Formula, Case, Method, Remark, Result
gaseous GeF4(NCMe)⁺, "doublet, in loosely held pieces, cation of: (acetonitrile)tetrafluorogermanium", ωB97X-D3(BJ), -, stockholder (Hirshfeld) charge on Ge 0.80 e; minimum Hirshfeld atomic charge q(F) -0.15 e; highest Hirshfeld charge on any F atom 0.12 e; Hirshfeld spin density on Ge 0.01; lowest Hirshfeld spin population on a single F atom 0.00; highest fluorine atomic spin population (Hirshfeld) 0.99
gaseous GeMe2F2⁻, "doublet, anion of: difluorodimethylgermane", ωB97X-D3(BJ), the ion is at best metastable, stockholder (Hirshfeld) charge on Ge 0.20 e; Hirshfeld group charge of each methyl ligand -0.21 e; Hirshfeld partial charge on each fluorine atom -0.39 e; Hirshfeld spin density on Ge 0.65; Hirshfeld spin on each CH₃ ligand 0.07; integrated spin density on each F atom (Hirshfeld partitioning) 0.11
gaseous GeCl3⁻, "singlet, anion of: trichlorogermyl radical", ωB97X-D3(BJ), -, stockholder (Hirshfeld) charge on Ge 0.06 e; Hirshfeld partial charge on each chlorine atom -0.35 e
gaseous GeH3Me⁺, "doublet, in loosely held pieces, cation of: methylgermane", ωB97X-D3(BJ), -, stockholder (Hirshfeld) charge on Ge 0.64 e; Hirshfeld spin density on Ge 0.72